Relaxed structures from a DFT study of Cl on O's site next to Sr on Zr's site in ZrO2 (P21/c); on the O site with 3 Zr at 2.05 to 2.16 Å

They can include metastable forms, forms that only their symmetry keeps from distorting, and reference structures, such as a clean host or a free molecule. Many lattices were held, and may come from another functional. Learned potentials proposed many of the starting structures, and made any amorphous part.

A supercell with the defect (1 Cl, 95 O, 1 Sr and 47 Zr atoms, charge +3), relaxed in r2SCAN:
144
Lattice="-4.2917 -10.4497 -5.2508 4.2917 -10.4497 5.2508 -11.1685 5.2249 5.2802" pbc="T T T"
Zr -3.368 -10.23 -3.744
O -4.975 -9.12 -2.73
O -4.497 -11.794 -2.492
O -4.482 -6.582 -2.531
O -7.711 -9.468 -1.96
O -2.645 -14.818 -1.8
O -2.62 -9.551 -1.84
O -2.634 -4.346 -1.785
Zr -6.049 -10.667 -1.542
Zr -6.112 -5.53 -1.545
Zr -3.833 -13.278 -1.1
Zr -8.991 -8.074 -1.09
Zr -3.816 -8.063 -1.097
O -2.061 -17.552 -0.93
O -2.119 -12.192 -0.805
O -7.274 -12.12 -0.788
O -7.284 -6.96 -0.775
O -12.423 -6.932 -0.785
O -2.099 -6.917 -0.77
O -5.396 -14.41 -0.103
O -0.187 -14.38 -0.102
O -10.547 -9.183 -0.078
O -5.367 -9.195 -0.12
O -0.288 -9.17 -0.127
O -10.513 -3.955 -0.095
O -5.534 -4.034 -0.064
O -0.269 -3.955 -0.147
O -0.014 -19.434 0.057
O -4.912 -11.732 0.118
O -10.07 -6.508 0.138
O -4.921 -6.517 0.094
O -3.064 -13.966 0.819
O -8.173 -8.788 0.768
O -3.021 -8.725 0.811
O -13.194 -3.577 0.812
O -3.128 -3.502 0.755
O -8.231 -3.49 0.853
Zr -1.309 -18.124 1.08
Zr -1.384 -12.874 1.089
Zr -6.493 -12.833 1.11
Zr -11.645 -7.638 1.111
Zr -6.491 -7.635 1.106
Zr -1.365 -7.554 1.108
Zr -11.599 -2.407 1.136
Zr -1.304 -2.446 1.131
Zr -6.545 -2.401 1.184
Zr 0.685 -10.243 1.348
Zr 0.883 -15.531 1.516
Zr -4.244 -10.242 1.5
Zr -9.402 -5.03 1.55
Zr -4.288 -5.019 1.53
Zr 0.935 -4.996 1.512
Zr -4.247 0.199 1.527
Zr -4.274 -15.439 1.568
Zr -9.397 -10.23 1.562
O -2.588 -16.661 1.798
O -2.491 -11.299 1.807
O -2.558 -6.09 1.824
O -2.535 -0.949 1.765
O -7.689 -11.36 1.88
O -12.836 -6.143 1.853
O -7.691 -6.146 1.863
O -7.682 -0.89 1.88
O -0.705 -14.361 2.531
O -5.817 -14.315 2.533
O -5.786 -9.106 2.503
O -5.839 -3.875 2.545
O -0.675 -3.865 2.506
O -5.832 1.331 2.547
O -10.976 -9.103 2.55
O -0.432 -9.081 2.633
O -10.951 -3.904 2.555
Cl 2.133 -12.93 2.69
O -5.314 -11.781 2.749
O -5.331 -6.565 2.718
O -0.242 -6.503 2.744
O -5.347 -17.022 2.765
O -10.478 -11.722 2.793
O -0.242 -11.749 2.754
O -10.487 -6.583 2.758
O -10.47 -1.382 2.785
O -5.346 -1.322 2.769
O -8.583 -14.753 3.433
O -3.485 -14.798 3.434
O -8.588 -9.495 3.449
O -3.439 -9.539 3.407
O -3.499 -4.303 3.408
O -8.643 -4.352 3.493
O -8.639 0.902 3.474
Zr -6.879 -10.662 3.727
Zr -12.062 -10.649 3.747
Zr -12.105 -5.465 3.693
Zr -6.901 -5.426 3.741
Zr -1.817 -5.381 3.732
Zr -6.91 -15.888 3.763
Zr -1.795 -10.662 3.763
Zr -12.014 -0.256 3.759
Zr -6.938 -0.208 3.782
Zr -4.616 -8.031 4.097
Zr -9.867 2.461 4.145
Zr 0.152 -13.352 4.241
Zr -4.681 -13.279 4.167
Zr -9.732 -13.244 4.18
Zr -9.812 -8.039 4.154
Zr -9.817 -2.843 4.179
Zr -4.691 -2.809 4.178
O 2.047 -12.295 4.274
Zr 0.334 -7.856 4.252
O -2.896 -6.966 4.443
O -2.935 -12.19 4.464
O -8.087 -12.096 4.521
O -8.122 -1.767 4.497
O -8.1 -6.898 4.555
O -6.198 -9.153 5.115
O -1.108 -9.172 5.197
O -6.263 -3.951 5.168
O -10.977 -6.509 5.342
O -5.676 -6.466 5.298
O -0.651 -11.758 5.392
O -10.985 -11.669 5.394
O -5.735 -11.703 5.381
O -0.62 -6.494 5.403
O -10.912 -1.287 5.407
O -5.781 -1.264 5.404
O -10.981 3.919 5.444
O 1.408 -9.024 5.683
O -3.888 -3.505 6.034
O -9.003 -8.732 6.123
O -3.929 -8.714 6.063
O -9.092 1.74 6.076
Zr -7.087 -7.666 6.26
O -9.068 -3.627 6.278
Zr -2.245 -7.629 6.419
Zr -7.317 -2.378 6.405
Zr -5.075 -10.247 6.805
Zr -5.102 -4.979 6.815
O -8.555 -11.361 7.132
O -8.762 -6.233 7.125
O -3.372 -6.093 7.088
O -8.528 -0.868 7.085
O -6.643 -9.175 7.751
O -6.549 -3.744 7.769
O -6.178 -6.61 7.871
Sr -8.007 -5.031 9.125
